First-principles data

With BEEF-vdW, we obtain for ZrScC4 (P6/mmm) a formation energy of 0.59 eV per atom.